First-principles data

At the r2SCAN level, Ru [Fm-3m, cubic] (stretched along [100] with all other stress components relaxed to a constant 4 GPa hydrostatic pressure, stress and strain in excess of their hydrostatic values) shows an enthalpy change ΔH at a tensile strain of 1% of 1.4 meV per atom, an enthalpy change ΔH at a tensile strain of 2.5% of 8.7 meV per atom and an enthalpy change ΔH at a tensile strain of 5% of 34.5 meV per atom.

At the r2SCAN level, PtAl<sub>2</sub> [Fm-3m, cubic] (fluorite-type, (001)[110] shear at a fixed pressure of 4 GPa, other stresses relaxed, stresses and strains counted from the 4 GPa hydrostatic state) (remark: past the first instability in r2SCAN) shows a strain enthalpy at 10.5% shear strain of 28.1 meV per atom, a strain enthalpy at 14% shear strain of 48.4 meV per atom, a strain enthalpy at 17.5% shear strain of 72.5 meV per atom, a strain enthalpy at 21% shear strain of 99.3 meV per atom, a strain enthalpy at 24.5% shear strain of 129.7 meV per atom and a strain enthalpy at 28% shear strain of 163.0 meV per atom.

According to r2SCAN, ZrN [Fm-3m, cubic] (stretched along [100] with all other stress components relaxed to a constant 8 GPa hydrostatic pressure, stress and strain in excess of their hydrostatic values) (remark: past the first instability in r2SCAN) has an enthalpy change ΔH at a tensile strain of 10% of 146.8 meV per atom, an enthalpy change ΔH at a tensile strain of 12.5% of 209.6 meV per atom, an enthalpy change ΔH at a tensile strain of 13.4% of 233.9 meV per atom, an enthalpy change ΔH at a tensile strain of 15% of 273.1 meV per atom and an enthalpy change ΔH at a tensile strain of 17.5% of 335.4 meV per atom.